Calculated properties

1. ZrTi₂V₆ in C2/m, under an applied pressure of 5 GPa: PBEsol density of states N(E) averaged over approximately EF ± 0.2 eV 1.555 states/eV per atom
2. Zr₂Mo₂C₃ in R3̄m: r2SCAN+rVV10 density of states N(E) averaged over approximately EF ± 0.2 eV 0.439 states/eV per atom
3. Y₂CoWO₆ in R3̄, without spin polarization: r2SCAN-L density of states N(E) averaged over approximately EF ± 0.2 eV 0.624 states/eV per atom
4. CoCuSb in F-43m: optPBE-vdW density of states N(E) averaged over approximately EF ± 0.2 eV 0.973 states/eV per atom, average Fermi velocity 4.242 10⁵ m/s, elastic modulus C11 98.46 GPa, elastic modulus C12 104.0 GPa, elastic modulus C44 15.71 GPa
5. Pu₄SeS₃ in Pm3̄m: HSE06 density of states N(E) averaged over approximately EF ± 0.2 eV 0.833 states/eV per atom, near-EF spin polarization 77.65 %, largest atomic spin magnetic moment 5.075 Bohr magnetons
6. Ca3In2Ge4 in C2/m: SCAN density of states N(E) averaged over approximately EF ± 0.2 eV 0.167 states/eV per atom
7. PtSn₄ in Ccce, +1% [100] uniaxial strain: HSE06 density of states N(E) averaged over approximately EF ± 0.2 eV 0.235 states/eV per atom, ΔE vs. the undeformed cell 0.890 meV per atom, axial stress under uniaxial loading (tensile positive) 1.266 GPa
8. Ba₂PtO₂F₂ in I4/mmm, under biaxial strain of -3.6% in the (110) plane, other dimensions fixed: r2SCAN density of states N(E) averaged over approximately EF ± 0.2 eV 0.249 states/eV per atom, average of the two in-plane principal stresses (tension taken as positive) -8.912 GPa
9. BaNiGe₂ in Cmcm, cell parameters taken from BaNiSn₂: PBEsol density of states N(E) averaged over approximately EF ± 0.2 eV 0.748 states/eV per atom, modulus of rigidity (Hill average) 11.50 GPa, E_VRH 29.58 GPa, ν_VRH 0.285, polycrystalline longitudinal sound velocity 2.615 km/s, polycrystalline shear wave velocity 1.433 km/s
10. Ir₃AgCu₄ in Pmm2: SG4 density of states N(E) averaged over approximately EF ± 0.2 eV 0.906 states/eV per atom
11. PdAgSn₆ in P1̄, cell parameters taken from PdNiSn₆: HSE06 density of states N(E) averaged over approximately EF ± 0.2 eV 0.360 states/eV per atom
12. MoCo3Si5 in P3m1: HSE06 density of states N(E) averaged over approximately EF ± 0.2 eV 0.140 states/eV per atom
13. UWN₄ in P4/mmm, under biaxial strain of +1.5% in the (001) plane, other dimensions fixed: revTPSS density of states N(E) averaged over approximately EF ± 0.2 eV 0.438 states/eV per atom
14. MgSc₂Ir in P4/mmm, biaxially strained by +0.5% in the (110) plane: HSE06 density of states N(E) averaged over approximately EF ± 0.2 eV 0.334 states/eV per atom, average Fermi velocity 6.976 10⁵ m/s
15. Na₂HgF₆ in Fm3̄m: LDA density of states N(E) averaged over approximately EF ± 0.2 eV 0.674 states/eV per atom
16. MgZnSiAl₂ in I4mm, +1% [110] uniaxial strain: LDA (VWN) density of states N(E) averaged over approximately EF ± 0.2 eV 0.320 states/eV per atom
17. RuCo₃Ni₃ in R3m: mTASK (remark: doubtful: the average over energy may be far from the value at the Fermi level itself, and can even change the other way) density of states N(E) averaged over approximately EF ± 0.2 eV 1.049 states/eV per atom
18. CuSbTe2 in Amm2: LDA density of states N(E) averaged over approximately EF ± 0.2 eV 0.415 states/eV per atom, average Fermi velocity 7.256 10⁵ m/s
19. Ce2Ir3PdSi4 in P-4m2, at 7.5 GPa: HSE12 density of states N(E) averaged over approximately EF ± 0.2 eV 0.368 states/eV per atom, near-EF spin polarization -0.22 %, largest atomic spin magnetic moment 0.947 Bohr magnetons
20. Cr₂Pt₂AgAu₃ in Fmmm: r2SCAN+rVV10 density of states N(E) averaged over approximately EF ± 0.2 eV 0.497 states/eV per atom, near-EF spin polarization 75.02 %, largest atomic spin magnetic moment 3.804 Bohr magnetons
21. BaKNiF₆ in P312: PBEsol density of states N(E) averaged over approximately EF ± 0.2 eV 0.561 states/eV per atom, near-EF spin polarization 100 %, largest atomic spin magnetic moment 0.783 Bohr magnetons
22. Mn in Im3̄m, under an applied pressure of 10 GPa: MS1 density of states N(E) averaged over approximately EF ± 0.2 eV 1.450 states/eV per atom, average Fermi velocity 4.483 10⁵ m/s, largest atomic spin magnetic moment 0.001 Bohr magnetons, enthalpy difference with respect to the P63/mmc structure -24.15 meV per atom [expt.: Mn (γ) at ambient pressure: ordered moment 2.4 μB (for Mn, antiferromagnetic)]
23. Pd₆NiBi in P4/mmm: AM05 density of states N(E) averaged over approximately EF ± 0.2 eV 1.457 states/eV per atom, near-EF spin polarization -41.87 %, largest atomic spin magnetic moment 0.678 Bohr magnetons
24. La₃In₄Ge₂ in C2/m: PBEsol density of states N(E) averaged over approximately EF ± 0.2 eV 0.405 states/eV per atom, modulus of rigidity (Hill average) 36.69 GPa, E_VRH 91.24 GPa, ν_VRH 0.243, polycrystalline longitudinal sound velocity 3.909 km/s, polycrystalline shear wave velocity 2.276 km/s